Calculated properties

Calculations on interstitial O near the interface of Al2O3 on cation-terminated In0.5Ga0.5As(001) (0.7 Å into the In0.5Ga0.5As from interface 2, the lower cation-terminated (001) face of In0.5Ga0.5As against Al2O3, bonded to 1 As + 1 In at charge +2, bonded to 1 Al + 1 Ga + 1 In at charge -2) with hybrid DFT (HSE06) (remark: one site in one model) yield a net spin polarization N↑ − N↓ in charge state 0 of 0.00 μ_B, an O–As bond length, the shortest bond of the O atom, in charge state 0 of 1.757 Å and an intrinsic atomic orbital (IAO) partial charge of O in charge state 0 of -0.82 e. With optB88-vdW//rev-vdW-DF2, we obtain for the reaction Rh(EtCp)(cod)* → Rh(cyclo[C(CHCH3)CHCHCHCH])(cod)* + H* on Rh(111) precovered with 7.6 O per nm² (1.57 nm² cell, cod: 1,5-cyclooctadiene) (remark: the same calculation in rev-vdW-DF2 missed its lab check on clean surfaces' barriers; the layer has a lower arrangement that the search missed; the layer rearranges into a higher form than its reference, and a lower one may exist; the search may have missed a lower arrangement of the layer; any barrier to entering the layer is left out) an E$_a$,app (from the gas-phase reactant) of -0.53 eV. Calculations on magnesium-doped GaAlAs$_2$ (P-4m2) containing 3.4×10²⁰ cm⁻³ of substitutional Mg_Ga (3.12% of that sublattice) (ordered alloy, periodic array of neutral dopants, at the undoped r2SCAN lattice, no spin-orbit coupling) with DFT (r2SCAN) (remark: not checked against measurements) yield a band velocity at the Fermi surface normalized to the undoped band's (corrected for the dopant array's band folding) of 0.94, an unfolded spectral weight at the Fermi wave vector k$_F$ of 93 %, a Mg character of the band at the Fermi surface of 0.5 % and a projection of the pristine host band onto the atom the dopant replaces, at the Fermi surface of 0.4 %. With rev-vdW-DF2 on r²SCAN+rVV10 geometries, we obtain for one Ar atom in amorphous Hf2Si2O5N2 (at one cell's bottleneck, centred 1.04 Å from the nearest atom of the undisturbed glass, closest contact Ar to O 2.51 Å) (remark: not checked against measurements; a learned potential made the glass; bonds of the glass change; what the saddle joins is unconfirmed; the top is approximate, as no saddle converged) an energy barrier for permeation from the gas phase to the highest saddle point on the most favourable path through the glass of 4.61 eV and an energy barrier for diffusion along the easiest path through the glass (highest point minus lowest-energy site) of 4.89 eV. With r²SCAN+rVV10, we obtain for an F atom (in CF2; bonded to C; one of 2 alike) of reacted CF2 (turned into CClF2 (with Cl from the slab, on Si)) on Cl/Si(111) (1 ML, one Cl on each top Si) (coverage 0.87 per nm²) (remark: other products may be lower) a F-C bond distance of 1.35 Å and a height along the surface normal, measured from the adsorbate-free slab's topmost heavy atom of 0.3 Å. Calculations on gaseous Zr(OMe)4(PH3) (name: tetramethoxo(phosphine)zirconium) with ωB97M-V without VV10//ωB97X-D3(BJ) yield a μ of 1.71 D. Calculations on Zn on Al's site near the interface of amorphous Al2O3 on amorphous InGa3Zn2O8 (0.7 Å into the amorphous Al2O3 from interface 1, at a site bonded to 6 O) with HISS (remark: one site in one model; the glass itself may hold the carrier; the same calculation in HSE06 missed its lab check) yield a (0/-1) charge transition level above the a-InGa$_3$Zn$_2$O$_8$ VBM of 0.92 eV. With r²SCAN molecular dynamics, we obtain for the recoil ejection of HfCl from the surface of monoclinic HfO$_2$($\bar{1}$11), OH-terminated with 2.3 terminal and 2.3 bridging groups per nm², where Cl substitutes for OH at 3.1 per nm² (kick along the outward normal to the group HfCl as a whole with ligands that it shared with its neighbours, which has 6 Hf-O, 1 Hf-Cl and 1 Cl-Hf bonds to the surface and whose Hf lies 2.51 Å below the highest atom, 1.31 nm² cell at 0 K, one trajectory after a recoil of 24.47 eV, the departing fragment being the kicked atoms with any ligands that hung on them, less any that have broken away) a maximum force holding the departing fragment back of 5.72 eV/Å and a Δz at F$_{max}$ for the departing fragment of 0.68 Å. With hybrid DFT (HSE06), we obtain for (Mg, Sn)-codoped w-GaN with Mg on 16.7% and Sn on 16.7% of cation sites (stress-free, one quasi-random Ga32Mg8Sn8N48 cell, single domain) (remark: not checked against measurements) an e33 piezoelectric coefficient of 1.04 C m⁻², an e31 piezoelectric coefficient of -0.48 C m⁻², an e15 piezoelectric coefficient of -0.33 C m⁻² and an e31,f piezoelectric coefficient of a substrate-clamped film of -0.79 C m⁻². With G0W0@ωB97X-D3(BJ)//ωB97X-D3(BJ), we obtain for gaseous ZnMe(NiPr2) (name: (diisopropylamido)(methyl)zinc) a vertical ionization energy from occupied level 1 (counted from the HOMO, degenerate levels as one) of 7.5 eV. Calculations on the (V_O + H) complex near the interface of an amorphous Al$_2$O$_3$ layer on ZnO(11$\bar{2}$0) (0.5 Å into the ZnO from interface 1) with hybrid DFT (HSE06) (remark: one site in one model; shallow levels aren't counted; the passivant doesn't stay bonded at the defect; its depth differs with its charge) yield an equilibrium trap charge state with the Fermi level at E$_v$ of ZnO of 3 e and a charge state with the lowest formation energy for E$_F$ at the CBM of ZnO of 1 e. Calculations on La replacing Hf next to N replacing O in ordered Hf$_{0.5}$Zr$_{0.5}$O$_2$ in Pc (polar orthorhombic phase, Hf and Zr in alternate (001) planes, charge +2, at a 4-fold site of O, C1 symmetry, local vibrational mode: the highest of 2) with RPBE at r²SCAN's lattice (remark: its lab check passed, but had no case like this) yield a harmonic vibrational frequency of 937 cm^-1. Calculations on an O atom (bonded to 3 Ga; 3.61 Å from the defect) at interstitial H (charge -1; as H on metal; nearest metals Ga at 1.5 Å, Ga at 3.3 Å, Zn at 3.3 Å, Ga at 3.3 Å and Ga at 3.4 Å) in amorphous Ga-Zn oxide (Ga:Zn = 2:1) with DFT (r2SCAN) (remark: such values missed their lab check; a learned potential made the glass; usually not the lowest form at this charge; includes a lasting rearrangement of the glass) yield an oxygen-17 quadrupolar coupling C_Q of 6.06 MHz and a quadrupolar asymmetry parameter η$_Q$ of 0.20. With DFT (PBEsol), we obtain for Co_2 cluster on β-Si$_3$N$_4$(10$\bar{1}$0) with 4.5 NH$_2$ and 4.5 NH groups per nm² (unreacted with the surface) (remark: the same calculation in r2SCAN+rVV10 missed its lab check; may include a change of the surface itself; an atom lies within the surface) a heaped or upright form energy, taken relative to the flat-lying form of -0.35 eV. With transition-state theory with Eckart tunneling on PBE0-D3(BJ)//ωB97X-D3(BJ), we obtain for Ga(C$_2$H$_5$)$_2$Cl + HCl → Ga(C$_2$H$_5$)Cl$_2$ + C$_2$H$_6$ (gas-phase protonolysis) (remark: the same calculation in ωB97M-V missed its lab check on rates) a log₁₀ of the rate coefficient in cm³ molecule⁻¹ s⁻¹ at 100 °C in the high-pressure limit of -16.2, a log₁₀ of the rate coefficient in cm³ molecule⁻¹ s⁻¹ at 200 °C in the high-pressure limit of -15.6, a log₁₀ of the rate coefficient in cm³ molecule⁻¹ s⁻¹ at 300 °C in the high-pressure limit of -15.2 and a log₁₀ of the rate coefficient in cm³ molecule⁻¹ s⁻¹ at 400 °C in the high-pressure limit of -14.8. Calculations on ε-TaN(10$\bar{1}$1), N-terminated, with one N at 0.8 Å depth replaced by Ta (Ta relaxes off the site) with RPBE on rescaled rev-vdW-DF2 geometries (remark: the same calculation in rev-vdW-DF2 missed its lab check on pure metals; reference state: metastable, as a structure with a displaced host atom lies over 1 eV lower) yield a segregation energy ΔE$_{seg}$ referenced to a like site 4.8 Å beneath the surface (negative values favour this site) of -6.87 eV.